crystal; symmetry; case; functional; remark; CBM depth below vacuum [eV]
Sn3GeS4Se4; -; neutral sulfur antisite on the selenium site (site 3 of 4) in a sheet, 36-atom cell; SCAN+rVV10; -; 5.49
tetragonal YBiO2I2; P4mm; freestanding sheet, 3 layers; BEEF-vdW; doubtful; 4.95
Mg3Hf2TiN6; -; (100) slab, about 13 Å thick (on the ordered crystal's own axes); HISS; -; 2.27
orthorhombic CsPb2Cl5; Immm; (100) facet, 6.5 Å film; HSE06; -; 2.72
tetragonal BaSrCa2Sb2O; I4mm; (100) facet, 4.8 Å film; PBEsol; -; 1.66
orthorhombic SnGeTe2; Pmc21; freestanding sheet, 1 layer; r²SCAN+rVV10; doubtful; 3.19
orthorhombic Ga2AlP2Sb; Imm2; (100) facet, 8.0 Å film; r²SCAN+SOC; -; 4.05
KNa2P; Fm-3m; (110) surface, 12.7 Å film; vdW-DF-cx; -; 2.72